DFT results

| Compound | Space group | Case | Method | Remark | Result |
|---|---|---|---|---|---|
| AgBi intermetallic | Pmma | - | DFT-LDA | - | density of states within about 0.4 eV of the Fermi level 0.421 states/eV per atom |
| TaRhCoCd intermetallic | I-4m2 | - | GGA-PBEsol | - | density of states within about 0.4 eV of the Fermi level 0.495 states/eV per atom |
| Sc4SbAsS2 | R-3m | superlattice with a 1 + 1 repeat | rMS-RPBEl | - | density of states within about 0.4 eV of the Fermi level 0.407 states/eV per atom |
| rock-salt CdTe | - | - | DFT-LDA | - | density of states within about 0.4 eV of the Fermi level 0.432 states/eV per atom |
| MoIr2Co intermetallic | Ama2 | - | GGA-PBEsol | - | density of states within about 0.4 eV of the Fermi level 0.801 states/eV per atom; largest spin moment on one atom 0.000 μB |
| titanium cobalt rhodium silicide (TiCoRhSi) | Cmmm | superlattice with a 2 + 2 repeat | DFT-LDA | - | density of states within about 0.4 eV of the Fermi level 0.654 states/eV per atom |
| Ta | Im-3m | - | GGA-PBEsol | - | density of states within about 0.4 eV of the Fermi level 1.329 states/eV per atom |
| InSnBi | P3m1 | - | optB86b-vdW | - | density of states within about 0.4 eV of the Fermi level 0.521 states/eV per atom |
| LaZnAlGaGe | P4mm | superlattice with a 2 + 2 repeat | GGA-PBEsol | - | density of states within about 0.4 eV of the Fermi level 0.445 states/eV per atom |
| Mg2TiVIr2Zn2 | Pmn21 | 2 + 2 superlattice | SG4 | - | density of states within about 0.4 eV of the Fermi level 0.607 states/eV per atom |
| ordered Zr0.5Ti0.5PtSi2 | Amm2 | superlattice with a 1 + 1 repeat | GGA-PBEsol | - | density of states within about 0.4 eV of the Fermi level 0.312 states/eV per atom; highest zone-centre vibration of the computed cell 485.1 cm⁻¹ |
| Ca6Mg2CN | P4/mmm | superlattice with a 1 + 1 repeat | DFT-LDA | - | density of states within about 0.4 eV of the Fermi level 0.850 states/eV per atom |
| PdAu | Pm-3m | 1 + 1 superlattice | TPSS | doubtful: the average over energy may be far from the value at the Fermi level itself, and can even change the other way | density of states within about 0.4 eV of the Fermi level 0.833 states/eV per atom |
| A15 V3Ga | - | - | OFR2 | - | density of states within about 0.4 eV of the Fermi level 1.353 states/eV per atom; spin polarisation near the Fermi level -8.02 %; largest spin moment on one atom 0.301 μB |
| Fe2CoNi4W | P4/mmm | 1 + 1 superlattice | HSE06 hybrid DFT | - | density of states within about 0.4 eV of the Fermi level 0.483 states/eV per atom; spin polarisation near the Fermi level 9.40 %; largest spin moment on one atom 3.500 μB |
| LuLa3O | Pm-3m | - | TASK | - | density of states within about 0.4 eV of the Fermi level 0.753 states/eV per atom |
| TiNb2 | Cmcm | - | BLYP | - | density of states within about 0.4 eV of the Fermi level 1.476 states/eV per atom |
| TiNbPd4Al2 intermetallic | P-6m2 | superlattice with a 1 + 1 repeat | GGA-PBEsol | - | density of states within about 0.4 eV of the Fermi level 0.594 states/eV per atom |
| ordered Zr0.5Hf0.5Si | Pmn21 | - | r2SCAN meta-GGA | - | density of states within about 0.4 eV of the Fermi level 0.272 states/eV per atom |
| CuAgAlFeS4 | I-4 | superlattice with a 1 + 1 repeat | DFT-LDA | not the ground state | density of states within about 0.4 eV of the Fermi level 0.515 states/eV per atom; spin polarisation near the Fermi level -12.39 %; largest spin moment on one atom 3.057 μB |
| Hf2Pd2Ni2ZnGa | P-4m2 | superlattice with a 2 + 2 repeat | HSE06 hybrid DFT | - | density of states within about 0.4 eV of the Fermi level 0.424 states/eV per atom |
| Ir2In3 intermetallic | P-3m1 | - | r2SCAN meta-GGA | - | density of states within about 0.4 eV of the Fermi level 0.520 states/eV per atom |
| MnPt4Ni3 | I4/mmm | - | vdW-DF2 | - | density of states within about 0.4 eV of the Fermi level 1.334 states/eV per atom; spin polarisation near the Fermi level 0.70 %; largest spin moment on one atom 3.104 μB |
| ruthenium arsenide (Ru3As2) | P-3m1 | - | LAK | - | density of states within about 0.4 eV of the Fermi level 0.624 states/eV per atom |